{"compound": "AlTl3", "space_group": "P-6m2", "system": "at 0.5 GPa", "method": "LDA", "mean Fermi speed [10⁵ m/s]": 8.742}
{"compound": "Al3ScO6", "space_group": "Pm", "method": "SevenNet-l3i5 (machine-learned potential)", "lowest ω_opt(Γ) (< 0 if imaginary) [cm⁻¹]": -45.42}
{"compound": "LaYO3 (lanthanum yttrium oxide)", "space_group": "Cm", "method": "GGA-PBE", "calculated bandgap [eV]": 3.45}
{"compound": "MnCrLi2O4", "space_group": "C2/c", "method": "r²SCAN", "highest spin magnetic moment among all atomic sites [μB]": 3.710}
{"compound": "CdHgPCl", "space_group": "Pmm2", "system": "+2.4% biaxial strain in the (010) plane", "method": "HSE06@PBE", "calculated bandgap [eV]": 1.70}
{"compound": "BiPb", "space_group": "P-6m2", "method": "PBE+D3", "bulk modulus B [GPa]": 48}
{"compound": "Al5P3As2", "space_group": "R3m", "method": "LDA", "calculated bandgap [eV]": 1.19}
{"compound": "B1 aluminum nitride", "system": "at 1.5 GPa", "method": "PW91", "average electron effective mass [m0]": 0.39}